Simulation summary

1. Ra3CoN3 (space group P63/m, #176): r²SCAN electrons outside the atoms per formula unit 0.06
2. Ba2Mg2Zn15 (space group R-3m): r²SCAN electrons outside the atoms per formula unit 0.08
3. Nd3Ni6Ga2 (space group Im-3m, #229): r²SCAN electrons outside the atoms per formula unit 0.06
4. La6SnS4 (space group Cmcm): r2SCAN+rVV10 electrons outside the atoms per formula unit 0.02
5. LaSc6Zr2 (space group P-6m2, #187): r²SCAN electrons outside the atoms per formula unit 0.41
6. Er5Si3 (space group P63/mcm, #193): r²SCAN electrons outside the atoms per formula unit 0.14
7. Sc5Pd3 (space group P63/mcm, #193): r²SCAN electrons outside the atoms per formula unit 0.26
8. Ba5SrGa4 (space group C2/m, #12): r²SCAN electrons outside the atoms per formula unit 0.26